DFT results

| compound | symmetry | case | method | result |
|---|---|---|---|---|
| Zr5In12Sn3 | I4/m | (001) surface | DFT-LDA | surface energy γ 1.1 J/m^2 |
| silicon diselenide (SiSe2) | P21/c | - | r²SCAN | ion-clamped dielectric constant (r²SCAN) 5.17 |
| CaGa15Sb15Te(11-20) surface | R3m | - | r²SCAN+rVV10 | surface energy γ 0.6 J/m^2 |
| MgWN2 | P-6m2 | non-spin-polarized | r²SCAN | calculated density 9.95 g/cc; cohesion energy 5.77 eV atom⁻¹ |